DFT results

rutile-type calcium bromide by r2SCAN+rVV10 => electron mass (in the ab plane) 1.2 m_e, electron mass (along c) 0.53 m_e
PbLi2SiS4 (I-42m) by DFT-r2SCAN => electron mass (in the ab plane) 0.39 m_e, electron mass (along c) 1.1 m_e
C12H10N2O (Pc) by r2SCAN+rVV10 => electron mass (along b) 2.4 m_e, electron mass (normal to the ab plane) 2.8 m_e, electron mass (along a) 7.7 m_e
sodium orthotellurate (R-3) by DFT-r2SCAN => electron mass (in the ab plane) 0.45 m_e, electron mass (along c) 0.38 m_e
CoSeO3·H2O (P21/c) by r2SCAN+U+rVV10 => electron mass (at 2° from a) 20 m_e
C13H9BF2N2O (Cc) by r2SCAN+rVV10 => electron mass (along b) 2.0 m_e, electron mass (along c) 4.6 m_e
potassium platinum carbide (K2PtC2) (P-3m1) by DFT-r2SCAN => electron mass (in the ab plane) 0.77 m_e, electron mass (along c) 0.13 m_e
Rb2MnGeTe4 (I-42m) by r2SCAN+rVV10 => electron mass (in the ab plane) 0.42 m_e, electron mass (along c) 0.51 m_e
MnBiS2Cl (Pnma) by DFT-r2SCAN => electron mass (along b) 0.27 m_e, electron mass (along a) 1.2 m_e, electron mass (along c) 1.7 m_e
Mg(VO)4(PO4)4 (P1) by r2SCAN+U => electron mass (along a) 1.0 m_e
h-ScFeO3 by r2SCAN+U => electron mass (in the ab plane) 4.5 m_e
LiSi2BO6 (P21) by DFT-r2SCAN => electron mass (at 29° from a) 0.57 m_e, electron mass (across that direction) 0.56 m_e
SnNa2SiS4 (Pmn21) by r2SCAN+rVV10 => electron mass (along b) 0.34 m_e, electron mass (along a) 0.69 m_e, electron mass (along c) 0.80 m_e
CrHgIO6 (P312) by DFT-r2SCAN => electron mass (in the ab plane) 0.46 m_e, electron mass (along c) 0.37 m_e
ZrCs2IBr5 (I4mm) by r2SCAN+rVV10 => electron mass (in the ab plane) 2.4 m_e, electron mass (along c) 1.2 m_e
lithium aluminum chloride (Li5AlCl8) (Cmmm) by DFT-r2SCAN => electron mass (along c) 0.74 m_e, electron mass (along a) 0.85 m_e, electron mass (along b) 1.9 m_e